PdS (P6₃/mmc), (112̄0)-oriented surface, 9.0 Å slab by DFT (LDA) -> density of electronic states g(E) within roughly 0.2 eV on either side of the Fermi level 0.550 states/eV per atom
Pd₂Te₃, (101̄0)-oriented film, ≈11-Å-thick layer by optPBE-vdW (remark: doubtful) -> density of electronic states g(E) within roughly 0.2 eV on either side of the Fermi level 0.344 states/eV per atom
Ta₅Cu₄Ge₄ (I4/m), (101)-oriented surface, 10.3 Å slab by r2SCAN+SOC -> density of electronic states g(E) within roughly 0.2 eV on either side of the Fermi level 0.431 states/eV per atom
MnBiO₄ (Cmmm) by DFT-r2SCAN -> density of electronic states g(E) within roughly 0.2 eV on either side of the Fermi level 0.190 states/eV per atom, spin polarization near the Fermi level 25.79 %, largest local spin magnetic moment μ_spin 3.096 Bohr magnetons
KSr₂RuO₅ (Immm) by DFT-PBEsol (remark: not the ground state) -> density of electronic states g(E) within roughly 0.2 eV on either side of the Fermi level 0.344 states/eV per atom, spin polarization near the Fermi level 7.18 %, G_Hill 40.43 GPa, Hill Young's modulus E_H 105.2 GPa, largest local spin magnetic moment μ_spin 1.242 Bohr magnetons, VRH Poisson's ratio 0.301
CaRuB (P4/nmm) by DFT-HSE06 -> density of electronic states g(E) within roughly 0.2 eV on either side of the Fermi level 0.423 states/eV per atom
Ca₃Cu₄Ga₄ (I4̄3m), (100)-oriented surface, 11.2 Å slab by vdW-DF3-opt1 -> density of electronic states g(E) within roughly 0.2 eV on either side of the Fermi level 0.673 states/eV per atom
Mg4YCu2 (R-3m), (10-11) surface, 12.2 Å film by DFT-HSE06 (remark: doubtful) -> density of electronic states g(E) within roughly 0.2 eV on either side of the Fermi level 0.336 states/eV per atom
Rh (R3̄m), (0001)-oriented surface, 13.1 Å slab by r2SCAN+SOC -> density of electronic states g(E) within roughly 0.2 eV on either side of the Fermi level 1.652 states/eV per atom
LaRuSn₃ (I4mm), (100)-oriented surface, 7.1 Å slab by DFT-HSE06 -> density of electronic states g(E) within roughly 0.2 eV on either side of the Fermi level 0.514 states/eV per atom
VAu (P2₁/m), (100)-oriented surface, 10.9 Å slab by TASK -> density of electronic states g(E) within roughly 0.2 eV on either side of the Fermi level 0.685 states/eV per atom
In₃Se₂S₂ (C2/m), (001)-oriented surface, 13.3 Å slab by MS-B86bl -> density of electronic states g(E) within roughly 0.2 eV on either side of the Fermi level 0.203 states/eV per atom